Computed values

Calculations on a neutral copper antisite on the zirconium site in ZrTiCu₂Si₄ [P4mm] (32-atom supercell, referenced to the pure elements) with PET-OMAD-S (machine-learned potential) yield an energy of formation of 3.65 eV.

Calculations on a neutral P vacancy (site 1 of 2) in RbNaMg2P2 [P4mm] (24-atom cell, from the pure elements) with GGA-PBEsol yield an energy of formation of 3.23 eV.

Calculations on a neutral O interstitial in CaY2In9 [P4/mmm] (24-atom cell, from the pure elements) with MACE-MPA-0 (machine-learned potential) yield an energy of formation of -2.91 eV.

Calculations on a neutral antimony antisite on the palladium site in MgPt₄PdSb [P4/mmm] (28-atom supercell, referenced to the pure elements) with GGA-PBEsol (remark: doubtful) yield an energy of formation of 0.36 eV.

Calculations on a neutral sulfur vacancy (next to 1 Mo and 2 Nb) in a sheet of VMoNbS₆ (27-atom supercell, referenced to the pure elements) with GGA-PBEsol yield an energy of formation of 2.77 eV.

With HSE, we obtain for a neutral gallium vacancy (3-fold site) in Sr₆Ga₅N [R3̄c] (24-atom supercell, referenced to the pure elements) (remark: doubtful: it includes the strain energy of another functional's geometry) an energy of formation of 1.49 eV.

With MACE-MPA-0 (machine-learned potential), we obtain for a neutral tellurium antisite on the selenium site (site 2 of 3) in Ge₈SSe₃Te₄ [Pm] (32-atom supercell, referenced to the pure elements) (remark: doubtful: it includes the strain energy of another functional's geometry) an energy of formation of 0.29 eV.

Calculations on a neutral tantalum antisite on the molybdenum site in Ta₇Mo [R3̄m] (supercell size: 32 atoms, chemical potential limit: Mo-rich) with PET-MAD-S 1.6 (machine-learned potential) yield an energy of formation of 0.41 eV.

With PET-OMat-S (machine-learned potential), we obtain for a neutral Mn-on-Ga antisite in Ti2MnRh2CuGa2 [P-4m2] (32-atom cell, from the pure elements) an energy of formation of 1.24 eV.

Calculations on a neutral scandium vacancy in ScPd₂Ni [P4/mmm] (32-atom supercell, referenced to the pure elements) with r²SCAN (remark: doubtful: it includes the strain energy of another functional's geometry) yield an energy of formation of 4.14 eV.

With r²SCAN+rVV10, we obtain for a neutral Co-on-Pd antisite in Co3PdNi2 [P-6m2] (54-atom cell, from the pure elements) (remark: doubtful: it includes the strain energy of another functional's geometry) an energy of formation of -0.52 eV.

With r²SCAN, we obtain for a neutral platinum vacancy in Ta₂PtAl₃ [R3̄m] (24-atom supercell, referenced to the pure elements) an energy of formation of 3.40 eV.

Calculations on a neutral nickel antisite on the bismuth site in Ni₃In₂Bi [P6̄m2] (36-atom supercell, referenced to the pure elements) with N12 (remark: doubtful: it includes the strain energy of another functional's geometry) yield an energy of formation of 1.07 eV.

With SevenNet-0 (machine-learned potential), we obtain for a neutral palladium antisite on the gold site in Sc₄Pd₂AuAg [R3̄m] (32-atom supercell, referenced to the pure elements) an energy of formation of -0.16 eV.

Calculations on a neutral silver vacancy (site 1 of 2) in BaAg₂GeSSe₃ [P1] (32-atom supercell, referenced to the pure elements) with HSE (remark: doubtful: it includes the strain energy of another functional's geometry) yield an energy of formation of 0.81 eV.

Calculations on a neutral Ti-on-In antisite in Ti3InN2 [P63/mmc] (48-atom cell, from the pure elements) with PET-MAD-S 1.6 (machine-learned potential) yield an energy of formation of 0.52 eV.